First-principles data

r²SCAN+rVV10 predicts that Br6 K2 Sn1 Tl2 [C2/m] has a band center ε_5s − E_VBM of occupied Sn states of -4.94 eV, a Sn 5p orbital occupancy per atom of 1.4, a Br 4p orbital occupancy per atom of 5.5 and a band center ε_4p − E_VBM of occupied Br states of -2.10 eV. r²SCAN predicts that Al2 As1 Cu1 Se2 [I-4m2] has a band center ε_4p − E_VBM of occupied As states of -3.40 eV, a Se 4p orbital occupancy per atom of 4.7 and a band center ε_4p − E_VBM of occupied Se states of -3.87 eV. r²SCAN+rVV10 gives K3Sr2PaS6 [C2/m] a band center ε_3p − E_VBM of occupied S states of -1.01 eV. r²SCAN+rVV10 gives RbTlZn2Cl8 [P-1] a band center ε_3d − E_VBM of occupied Zn states of -5.02 eV, a Cl 3p orbital occupancy per atom of 5.6 and a band center ε_3p − E_VBM of occupied Cl states of -1.38 eV. r²SCAN+U predicts that Cl11 Np2 Rb1 [Ibam] has a band center ε_3p − E_VBM of occupied Cl states of -1.54 eV. r²SCAN+U gives Br4 I2 Pu1 Rb2 [C2/m] a band center ε_5p − E_VBM of occupied I states of -0.80 eV, a Br 4p orbital occupancy per atom of 5.4 and a band center ε_4p − E_VBM of occupied Br states of -1.50 eV. r²SCAN+rVV10 predicts that Bi1 Cl8 K1 Pb2 [P2/m] has a band center ε_6s − E_VBM of occupied Bi states of -9.29 eV, a Bi 6p orbital occupancy per atom of 1.8, a Cl 3p orbital occupancy per atom of 5.5 and a band center ε_3p − E_VBM of occupied Cl states of -1.96 eV. r²SCAN+rVV10 gives K2MgSnCl6 [P21/c] a band center ε_3p − E_VBM of occupied Cl states of -2.34 eV. r²SCAN+rVV10 predicts that CuSn2TeS3 [R-3m] has a band center ε_5s − E_VBM of occupied Te states of -10.97 eV, a Te 5p orbital occupancy per atom of 4.3, a band center ε_5p − E_VBM of occupied Te states of -2.43 eV, a S 3p orbital occupancy per atom of 4.7 and a band center ε_3p − E_VBM of occupied S states of -3.47 eV. r²SCAN+rVV10 gives Cs2 S2 Se1 Si1 [C2/m] a band center ε_3p − E_VBM of occupied S states of -2.05 eV. r²SCAN+rVV10 gives Na2BaSnTe4 [I-42m] a band center ε_5s − E_VBM of occupied Te states of -10.54 eV, a Te 5p orbital occupancy per atom of 4.8 and a band center ε_5p − E_VBM of occupied Te states of -1.88 eV. r²SCAN predicts that Ag3Bi7S12 [C2/m] has a band center ε_3p − E_VBM of occupied S states of -2.93 eV. r²SCAN+rVV10 predicts that Br7 K1 Sn2 Tl2 [Imm2] has a band center ε_5s − E_VBM of occupied Sn states of -5.63 eV, a Sn 5p orbital occupancy per atom of 1.6, a Br 4p orbital occupancy per atom of 5.4 and a band center ε_4p − E_VBM of occupied Br states of -2.71 eV. r²SCAN+rVV10 predicts that C10H16B2Cl6P2 [Cmc2_1] has a band center ε_3p − E_VBM of occupied Cl states of -1.70 eV. r²SCAN gives As1 Cl1 Hg3 S4 [P6_3mc] a band center ε_3p − E_VBM of occupied S states of -2.54 eV, a Cl 3p orbital occupancy per atom of 5.7 and a band center ε_3p − E_VBM of occupied Cl states of -1.87 eV. r²SCAN+rVV10 gives Ag1 Ba1 S4 Ta1 [P2_1/m] a band center ε_3p − E_VBM of occupied S states of -2.28 eV. r²SCAN+rVV10 gives Br1 Cl5 Pb1 [C2/c] a band center ε_3p − E_VBM of occupied Cl states of -2.12 eV. r²SCAN+U+rVV10 predicts that Br6 Ni1 Tl1 V1 [C2] has a band center ε_3d − E_VBM of occupied V states of -1.71 eV, a Br 4p orbital occupancy per atom of 5.4 and a band center ε_4p − E_VBM of occupied Br states of -2.12 eV. r²SCAN+rVV10 gives Al1 Au1 Cl6 K2 [C2] a band center ε_3p − E_VBM of occupied Cl states of -2.26 eV. r²SCAN+rVV10 gives As1 Ba2 Sb1 Sn1 [P2_1/m] a band center ε_4p − E_VBM of occupied As states of -1.83 eV. r²SCAN predicts that Ga1 Se8 Ti1 V3 [R3m] has a band center ε_3d − E_VBM of occupied V states of -1.84 eV, a Se 4p orbital occupancy per atom of 4.5 and a band center ε_4p − E_VBM of occupied Se states of -2.95 eV.